Computed values

According to hybrid DFT (HSE06), w-Ga₀.₇₅Sc₀.₂₅N with 12.5% O on the anion sublattice and 4.17% compensating vacancies on the cation sublattice (stress-free, one quasi-random Ga34Sc12N42O6 cell) (remark: not checked against measurements) has a squared thickness-mode coupling factor k_t² of 7.0 %.
According to DFT (LDA), wurtzite GaN with 8.33% Zn and 8.33% Hf on the cation sublattice (stress-free, one quasi-random Ga40Zn4Hf4N48 cell) (remark: not checked against measurements) has a squared thickness-mode coupling factor k_t² of 3.8 %.